Simulation summary

ωB97X-D3(BJ) predicts that gaseous InH(OH) (name: hydrido(hydroxo)indium) has a center–ligand internuclear distance R(In–H) of 1.756 Å, an interatomic distance d(In-O) of 2.000 Å and a bond angle ∠(H–In–O) of 114 degrees. ωB97X-D3(BJ) predicts that the vapor-phase ligand metathesis of In(CH3)3 with AlH3 giving InH(CH3)2 and AlH2(CH3) has a newly formed In–H bond distance in product 1 of 1.74 Å, an In–H Mayer bond order in the first product (new bond) of 0.93, a charge on In in the first product from Hirshfeld population analysis of 0.55 e, a length of the new aluminum–carbon bond in the second reaction product of 1.95 Å, a Mayer bond order (MBO) of the newly formed Al–C bond in the second product of 1.07 and a q(Al) (Hirshfeld, second product) of 0.52 e. ωB97X-D3(BJ) predicts that gaseous InH2Ph (name: dihydrido(phenyl)indium) has a center–ligand internuclear distance R(In–H) of 1.724 Å, a center–ligand internuclear distance R(In–C) of 2.128 Å, a bond angle ∠(C–In–H) of 119 degrees and a H–In–H angle of 122 degrees. PBE0-D3(BJ) gives gaseous InH2(iBu) a r(In-H) between the central atom and the ligand of 1.733 Å, a r(In-C) between the central atom and the ligand of 2.170 Å, an IAO charge on the central In of 0.64 e and a Bader charge of the central In atom of 1.13 e. PBE0-D3(BJ) gives gaseous [InHCl2]2 a r(In-H) between the central atom and the ligand of 1.692 Å, a shortest In-Cl distance, centre to ligand of 2.313 Å, a longest indium-chlorine distance from centre to ligand of 2.526 Å, an IAO charge on the central In of 0.84 e, a Bader charge of the central In atom of 1.46 e and a spacing between the two central atoms of 3.647 Å. ωB97X-D3(BJ) gives gaseous InH2(OH2) (name: aquadihydridoindium) a center–ligand internuclear distance R(In–H) of 1.760 Å, an interatomic distance d(In-O) of 2.508 Å, a H–In–H angle of 119 degrees and a bond angle ∠(H–In–O) of 88 degrees. ωB97X-D3(BJ) predicts that gaseous InH2(NH3)⁺ (singlet, cation of: amminedihydridoindium) has a center–ligand internuclear distance R(In–H) of 1.673 Å, an interatomic distance d(In-N) of 2.308 Å, a H–In–H angle of 156 degrees and a bond angle ∠(H–In–N) of 102 degrees. ωB97X-D3(BJ) gives the gas-phase ligand exchange InCl3 + AlH(CH3)2 → InHCl2 + Al(CH3)2Cl a newly formed In–H bond distance in product 1 of 1.69 Å, an In–H Mayer bond order in the first product (new bond) of 0.95, a charge on In in the first product from Hirshfeld population analysis of 0.62 e, a length of the new aluminum–chlorine bond in the second reaction product of 2.11 Å, a Mayer bond order (MBO) of the newly formed Al–Cl bond in the second product of 1.14 and a q(Al) (Hirshfeld, second product) of 0.58 e. ωB97X-D3(BJ) predicts that gaseous InHEt⁺ (singlet, cation of: ethylhydridoindium) has a center–ligand internuclear distance R(In–H) of 1.669 Å, a center–ligand internuclear distance R(In–C) of 2.095 Å and a bond angle ∠(C–In–H) of 179 degrees. ωB97X-D3(BJ) gives gaseous InH(OH2)⁺ (doublet, cation of: aquahydridoindium) a center–ligand internuclear distance R(In–H) of 1.756 Å, an interatomic distance d(In-O) of 2.316 Å and a bond angle ∠(H–In–O) of 98 degrees. ωB97X-D3(BJ) gives gaseous InH2(NiPr2)⁻ (doublet, anion of: (diisopropylamido)dihydridoindium) a center–ligand internuclear distance R(In–H) of 1.789 Å, an interatomic distance d(In-N) of 2.156 Å, a H–In–H angle of 112 degrees, a minimum bond angle θ(H–In–N) of 105 degrees and a widest angle at indium between In–H and In–N bonds of 108 degrees. ωB97X-D3(BJ) predicts that gaseous InHMe2 (name: hydridodimethylindium) has a center–ligand internuclear distance R(In–H) of 1.731 Å, a center–ligand internuclear distance R(In–C) of 2.151 Å, a C–In–C angle of 120 degrees, a minimum bond angle θ(C–In–H) of 119 degrees and a widest angle at indium between In–C and In–H bonds of 121 degrees. ωB97X-D3(BJ) gives gaseous InH(NH2)2⁻ (doublet, anion of: diamidohydridoindium) a center–ligand internuclear distance R(In–H) of 1.794 Å, a center–ligand internuclear distance R(In–N) of 2.143 Å, a minimum bond angle θ(H–In–N) of 108 degrees, a widest angle at indium between In–H and In–N bonds of 113 degrees and a N–In–N angle of 103 degrees. PBE0-D3(BJ) gives gaseous InH2(OH) a r(In-H) between the central atom and the ligand of 1.706 Å, a r(In-O) between the central atom and the ligand of 1.994 Å, an IAO charge on the central In of 0.86 e and a Bader charge of the central In atom of 1.32 e. ωB97X-D3(BJ) gives gaseous InH(OMe)2 (name: hydridodimethoxoindium) a center–ligand internuclear distance R(In–H) of 1.688 Å, a minimum center–ligand bond length r(In–O) of 1.964 Å, a longest center-to-ligand In–O distance of 1.978 Å, a minimum bond angle θ(H–In–O) of 126 degrees, a widest angle at indium between In–H and In–O bonds of 127 degrees and an O–In–O angle of 108 degrees. ωB97X-D3(BJ) gives gaseous InH⁺ (doublet, cation of: indium monohydride) an interatomic distance d(In-H) of 1.810 Å.